First-principles data

monoclinic CdGa5Te6 (cadmium gallium telluride) (Cm), (001) surface plane | DFT (r2SCAN) | E_surf: 0.1 J m-2
NiPt2Zn (P4/mmm), (100) surface | DFT-PBE | E_surf: 1.7 J m-2
orthorhombic Ba2NiP (barium nickel phosphide) (Cmcm), (100) surface plane, no spin | DFT (r2SCAN) | E_surf: 0.4 J m-2
KNi2Cu2Sn2 (R-3m), (0001) surface, another cut | DFT (r2SCAN) | E_surf: 0.5 J m-2
orthorhombic SrRhGe (strontium rhodium germanide) (Pnma), (102) surface plane | DFT (r2SCAN) | E_surf: 0.8 J m-2
orthorhombic ThSn2 intermetallic (Cmcm), (001) surface plane | DFT-PBE | E_surf: 0.9 J m-2
YNb3O3 (Pm-3m), (221) surface | DFT (r2SCAN) | E_surf: 1.1 J m-2
cubic Y3Pb intermetallic (Pm-3m), (211) surface plane | DFT-PBE | E_surf: 0.9 J m-2
orthorhombic Ba2Si (barium silicide) (Pnma), (100) surface plane | DFT-PBE | E_surf: 0.5 J m-2
orthorhombic Ca2CuSi (calcium copper silicide) (Amm2), (001) surface plane | DFT (r2SCAN) | E_surf: 0.6 J m-2
cubic ZrW intermetallic (Pm-3m), (100) surface plane | DFT-PBE | E_surf: 2.0 J m-2
cubic K2SnCl6 (Fm-3m), (331) surface | r2SCAN+rVV10 | E_surf: 0.2 J m-2
anyuiite (AuPb2), (110) surface plane | DFT-PBE | E_surf: 0.4 J m-2
rhombohedral Pd3Te2 (palladium telluride) (R32), (01-12) surface plane | DFT (r2SCAN) | E_surf: 0.6 J m-2
orthorhombic CsBO2 (Cmc21), (130) surface plane | r2SCAN+rVV10 | E_surf: 0.4 J m-2
delta-MoN (P63mc), (30-31) surface plane | DFT (r2SCAN) | E_surf: 2.4 J m-2
AlB2-type MgB2, (10-12) surface plane | DFT-PBE | E_surf: 1.9 J m-2
rhombohedral LiAc2Rh3 intermetallic (R-3m), (20-25) surface plane | DFT (r2SCAN) | E_surf: 0.9 J m-2
cubic La3PbB (lanthanum lead boride) (Pm-3m), (210) surface plane | DFT (r2SCAN) | E_surf: 0.9 J m-2
Y4Sb3 (I-43d), (100) surface | DFT-PBE | E_surf: 0.9 J m-2
Ba2MgAl4Si (P4mm), (001) surface | DFT-PBE | E_surf: 0.2 J m-2
Ac2ThN2 (P-3m1), (0001) surface | DFT (r2SCAN) | E_surf: 0.5 J m-2
ThSiS (I4/mmm), (001) surface | r2SCAN+rVV10 | E_surf: 0.7 J m-2
ThCr2Si2-type BaRu2As2 (I4/mmm), (001) surface plane, another cut | DFT (r2SCAN) | E_surf: 0.9 J m-2